According to DFT-PBE, tetragonal Hf$_2$Zr$_2$NbN$_5$ (I4/mmm) (2.5 GPa) has a relative volume change of -0.923 %.